DFT results

crystal, symmetry, case, functional, remark, result
amorphous In2O3, -, "In atom (neighbours O at 2.12, 2.13, 2.17, 2.19, 2.20 and 2.36 Å; nearest metal In at 3.22 Å; 3.09 Å from the defect) at interstitial H (charge +1; as a hydroxyl; nearest metals In at 2.5 Å, In at 2.6 Å, In at 2.9 Å, In at 3.1 Å and In at 3.3 Å)", HSE06 on r2SCAN geometries, "such values missed their lab check, which had only other elements; a learned potential made the glass; the structure isn't a minimum in HSE06", quadrupole coupling C_Q of ¹¹⁵In 182 MHz; field-gradient asymmetry η 0.31
a 2-atom Al cluster on Cu(111), -, "lowest form found, unreacted with the surface", r2SCAN+rVV10, this method missed its lab check, binding energy per atom against isolated adatoms (positive if bound) 0.16 eV; energy to detach one atom as an isolated adatom 0.32 eV; energy per atom relative to the bulk metal 0.25 eV; binding energy per atom against free atoms (positive if bound) 3.49 eV
tetragonal tungsten disilicide, I4/mmm, "nitrogen atoms inserted at random interstitial positions, N_defects/N_sites = 5.8/100", GGA-PBEsol, -, shortest distance from N to the nearest N 2.42 Å; shortest distance from N to the nearest W 1.96 Å; shortest distance from N to the nearest Si 1.72 Å; shortest distance from W to the nearest W 2.94 Å; shortest distance from W to the nearest Si 2.36 Å; shortest distance from Si to the nearest Si 2.38 Å
neutral Sr atom interacting with a neutral Au atom in vacuum, -, "unrestricted formalism, lowest electronic state obtained", scalar-relativistic r2SCAN, -, net number of unpaired spins (2.4 Å apart) 1
cristobalite-like germanium diselenide, I-42d, N atom occupying a Se lattice site (N_Se), r2SCAN+rVV10, -, Bader charge of the N atom (defect charge -1) -1.40 e
"TiSi(210) surface reaction TiI4* → TiI3* + I* (Si-terminated slab, cell edges b < c < a)", -, -, optB88-vdW//rev-vdW-DF2, this method puts whole depositions too far uphill, reaction energy (each species adsorbed separately) -0.19 eV
the reaction Ni(cyclo[C(CHCH3)CHCHCHCH])* → Ni* + cyclo[C(CHCH3)CHCHCHCH]* on Ni(111), -, -, r2SCAN+rVV10//rev-vdW-DF2, this method puts whole depositions too far uphill, reaction energy (each species adsorbed separately) 0.03 eV
neutral K atom interacting with a neutral V atom in vacuum, -, "state: lowest found, energy reference: free atoms", scalar-relativistic Hartree-Fock, not checked against measurements, interaction energy (0.2 Å apart) 8412.6 eV; interaction energy (0.25 Å apart) 5335.3 eV; interaction energy (0.3 Å apart) 3503.2 eV; interaction energy (0.35 Å apart) 2393.4 eV; interaction energy (0.4 Å apart) 1680.5 eV; interaction energy (0.45 Å apart) 1212.4 eV
"Ga2O3(010) (β phase, bare surface)", -, "reaction Ga(HCOO)* + HCOOH(g) → Ga(HCOO)2* + H* (on O) at a top Ga atom (originally bonded to 3 O), 1.37 nm² slab cell", HSE06-D3(BJ)//r2SCAN+rVV10, "not checked against measurements; a state may be metastable; the surface is metastable, as it has a lower form", reaction energy of the ligand's uptake -2.71 eV
hexagonal cadmium selenide, -, B atom occupying a Se lattice site (B_Se), DD-RSH-CAM, a further charge may be stable, highest stable charge 3 e; lowest stable charge -1 e
an O vacancy near the interface of amorphous Hf0.5Zr0.5O2 on amorphous SiO2, -, "1.2 Å into the amorphous Hf0.5Zr0.5O2 from interface 1, total charge +1, reaction: H in the O vacancy → the vacancy + H on a nearby anion", HSE, one path at one site in one model; not checked against measurements, forward barrier 2.91 eV; reverse barrier 0.53 eV; reaction energy (final less initial state) 2.38 eV
"grain-boundary Mn in bcc Mo, S3 (112)[1-10] symmetric tilt boundary", -, one solute per 0.73 nm² of boundary area, RPBE, the same calculation in r2SCAN missed its lab check, segregation energy from a substitutional site in bulk Mo (negative if bound) (most stable site) -0.11 eV
Al(CH3CH(CH2)CH3)3Br adsorbed on Al-terminated Al3Ti(110), -, -, rev-vdW-DF2, -, net Bader charge on the adsorbate -0.92 e; work function change on adsorption (one adsorbate per 1.87 nm²) 0.23 eV; highest harmonic wavenumber of the adsorbate 3002 cm-1
"a single Cu adatom on Si(100)-(2×1), with one Cl on each dimer atom", -, unreacted with the surface, r2SCAN+rVV10, this method missed its lab check; an atom lies within the surface, binding energy against the free atom (positive if bound) 2.22 eV
amorphous In-Zn mixed oxide with a molar In-to-Zn ratio of 1:2, -, "Zn atom (bonded to 4 O; 3.64 Å from the defect) at interstitial H (charge +1; as a hydroxyl; nearest metals Zn at 2.4 Å, Zn at 2.6 Å, Zn at 2.6 Å, Zn at 2.6 Å and Zn at 2.7 Å)", HSE06 on r2SCAN geometries, such values missed their lab check; a learned potential made the glass; the structure isn't a minimum in HSE06, quadrupole coupling C_Q of ⁶⁷Zn -9.6 MHz
a-In–Ga–Zn–O with cation ratio In:Ga:Zn = 5:1:6, -, "O atom (neighbours Zn at 2.05 Å (which has 4 O), In at 2.08 Å (5 O), In at 2.17 Å (6 O), In at 2.18 Å (6 O)), sample 1, generated by quenching, no defect introduced, smeared by 1 eV, energy axis anchored to the peak position measured for ZnO", LAK with a full core hole on r2SCAN geometries, not checked against measurements; a learned potential made the glass, peak cross-section of the O K-edge absorption (1st of 2 peaks) 0.87 Mb; peak cross-section of the O K-edge absorption (2nd of 2 peaks) 0.96 Mb
alpha-alumina, R-3c, "Mg atom occupying an Al lattice site (Mg_Al), charge +1, spin 1, about C1 symmetry, nucleus: O with 3 Al at 1.84 to 1.92 Å and 1 Mg at 1.96 Å, 4.25 Å from the atom with the most spin", HSE, -, isotropic ¹⁷O hyperfine coupling a -5.35 MHz; axial ¹⁷O hyperfine coupling b (A∥ = a + 2b) -7.51 MHz; net spin on the atom (in its Voronoi cell) 0.084 electrons; net s spin on the atom (in its PAW sphere) 0.002 electrons; net p spin on the atom (in its PAW sphere) 0.075 electrons
pristine TiN(100), -, "RuO4 adsorbed on a full inhibitor layer of HCOOH (bound by HCOOH → CHO2* + ½ H2; 5.6 per nm²), less one molecule per cell,, in-plane cell area 1.78 nm²", transition-state theory on optB88-vdW//r2SCAN+rVV10, not checked against measurements; with estimated vibrations, Arrhenius activation energy of molecular desorption (250 °C) 4.15 eV; log10 of the rate constant of molecular desorption in s⁻¹ (150 °C) -31.6; log10 of the rate constant of molecular desorption in s⁻¹ (250 °C) -22.2; log10 of the rate constant of molecular desorption in s⁻¹ (350 °C) -15.8
reaction GeF(OH)(g) + e⁻ → GeF(g) + OH⁻(g), -, -, PBE0-D3(BJ)//ωB97X-D3(BJ), not checked against measurements, thermochemical threshold energy at 0 K 2.92 eV
gaseous Si(SiMe3)F2⁺, -, "singlet, cation of: difluoro(trimethylsilyl)silicon", ωB97X-D3(BJ), -, Si-Si distance 2.432 Å; Si-F distance (center to ligand) 1.558 Å; F-Si-F angle (at the central atom) 110 degrees; smallest F-Si-Si angle (at the central atom) 125 degrees; largest F-Si-Si angle (at the central atom) 126 degrees
gaseous SeOF3, -, name: trifluorooxoselenium, r2SCAN-D4//ωB97X-D3(BJ), not checked against measurements, vertical ionization energy 12.05 eV; adiabatic ionization energy 10.42 eV; vertical electron affinity 3.71 eV; anion vertical detachment energy 5.30 eV
cubic gallium phosphide, -, "H atom occupying a P lattice site (H_P), defect charge +2, H in a relaxed off-site position, scattering by free carriers excluded", HSE06 (partly with r2SCAN force constants) + T-matrix and Boltzmann transport, "the same calculation in r2SCAN missed its lab check on dopants that give free carriers; the defect's scattering is probably a little low; rough, as an atom is too loosely held to be harmonic", lattice thermal conductivity at 300 K (1e17 defects/cm³) 111 W/(m K); lattice thermal conductivity at 300 K (1e18 defects/cm³) 94.6 W/(m K); lattice thermal conductivity at 300 K (1e19 defects/cm³) 56.8 W/(m K); lattice thermal conductivity at 300 K (1e20 defects/cm³) 25.3 W/(m K)
HfCp2Cl2 adsorbed on bare Cu2O(111), -, "undissociated, 0.81 molecules/nm²", HSE06-D3//r2SCAN+rVV10, "not checked against measurements; partly dissociated, with a bond stretched by over 18%", adsorption energy (negative if bound) -3.35 eV
gaseous PMe2(NCO), -, name: (isocyanato)dimethylphosphine, r2SCAN-D4//ωB97X-D3(BJ), not checked against measurements; the ion is at best metastable, anion vertical detachment energy (the anion is in loosely held pieces) 3.39 eV